First-principles data

The (102) face of anticotunnite dirubidium sulfide was studied in r²SCAN+rVV10, where its surface energy equals 0.36 J/m2.
Within r²SCAN+rVV10, the (110) face of BiSc<sub>3</sub>O (Pm-3m, No. 221) is found to have a surface energy of 0.91 J/m2.
The (100) face of SnSr<sub>2</sub>Se<sub>4</sub> (Ama2, No. 40) was studied in r²SCAN+rVV10, where its surface energy equals 0.52 J/m2.
The (112) face of CuRh<sub>2</sub>Pr<sub>2</sub> (Cmce, No. 64) was studied in PBEsol, where its surface energy equals 1.37 J/m2.
The (10-14) face of Ga<sub>2</sub>Rb<sub>3</sub>As<sub>2</sub> (R-3m, No. 166) was studied in r²SCAN+rVV10, where its surface energy equals 0.23 J/m2.
Within r2SCAN, the (110) face of AlInZnO<sub>4</sub> (Cmcm, No. 63) is found to have a surface energy of 1.16 J/m2.
The (001) face of La<sub>5</sub>SbTe<sub>4</sub> (I4/m, No. 87) was studied in r²SCAN+rVV10, where its surface energy equals 0.62 J/m2.
Within r2SCAN, the (001) face of La<sub>2</sub>SrO<sub>4</sub> (Cmce, No. 64) (remark: may be polar) is found to have a surface energy of 1.56 J/m2.
The (010) face of InCuSeS (Cc, No. 9) was studied in r2SCAN, where its surface energy equals 0.45 J/m2.
Within r²SCAN+rVV10, the (010) face of AgAsS (Pnma, No. 62) is found to have a surface energy of 0.53 J/m2.
Within r2SCAN, the (211) face of Cu<sub>3</sub>SiSe<sub>4</sub> (I-42m, No. 121) is found to have a surface energy of 0.47 J/m2.
Within r²SCAN+rVV10, the (101) surface of Pd21Ge8 (I41/a) is found to have a surface energy of 1.73 J/m2.
The (110) surface of tetragonal Mo5Si3 (I4/mcm) was studied in r2SCAN, where its surface energy equals 2.47 J/m2.
Within r2SCAN, the (111) face of L21 AlZrPd<sub>2</sub> is found to have a surface energy of 1.68 J/m2.
Within r²SCAN+rVV10, the (11-23) face of WTa<sub>7</sub> (R-3m, No. 166) is found to have a surface energy of 3.19 J/m2.
The (100) face of Ta<sub>4</sub>BaO<sub>6</sub> (P4/mmm, No. 123) was studied in r2SCAN, where its surface energy equals 1.55 J/m2.